Computed values

## thallium(I) hexafluoroarsenate (R-3)
PET-MAD-S 1.6 (machine-learned potential) results
enthalpy of formation: -2.36 eV per atom